First-principles data

When an O atom (bonded to 4 In at 2.05 to 2.30 Å) in am-In2O3 (defect-free, quenched sample 1) is calculated with r2SCAN with semicore states (remark: such values missed their lab check; a learned potential made the glass), the ¹⁷O quadrupolar coupling constant C_Q is 2.18 MHz.
When an O atom (bonded to 2 In, 1 Ga and 1 Zn; 3.31 Å from the defect) at interstitial H (charge -1; as a hydroxyl; nearest metals Zn at 2.2 Å, Ga at 2.5 Å, Ga at 2.7 Å, In at 2.8 Å and Ga at 3.0 Å) in a-In–Ga–Zn–O with cation ratio In:Ga:Zn = 1:3:2 is calculated with HSE06 on r2SCAN geometries (remark: such values missed their lab check; a learned potential made the glass; it may ionize in a larger cell; metals trap two of the electrons, and in HSE06 such forms are almost never as stable as charge +1; includes a lasting rearrangement of the glass), the ¹⁷O quadrupolar coupling constant C_Q is -3.54 MHz.